intermediate complex in the ligand exchange Pt(CH2CHCH2)2 + GeH4 → PtH(CH2CHCH2) + GeH3CH2CHCH2 in the gas phase, singlet, Pt–C not yet broken, Pt–H already formed, no other reacting bond present by ωB97X-D3(BJ) -> Ge–C separation for the bond created by the reaction 3.28 angstrom, Ge-C Mayer bond order (bond formed by the reaction) 0.00